diffusion of the interstitial F along the coincidence interface of tetragonal WSi2(110) with Ti-terminated TiN(111) (4:9 lattice match, 0.2° rotation, strains of 1.2% and 0.4% in TiN) was studied in DFT (PBEsol) (remark: the same calculation in r2SCAN missed its lab check; an idealized interface), where its segregation energy referenced to the identical defect in bulk WSi2 (negative values favor segregation) equals -4.32 eV.
Within RPBE, diffusion of the pair of substitutional C and a vacancy on Si sites along the (114)[1-10] symmetric tilt grain boundary in C11b WSi2 (remark: not checked against measurements) is found to have a segregation energy referenced to the identical defect in bulk WSi2 (negative values favor segregation) of -2.97 eV.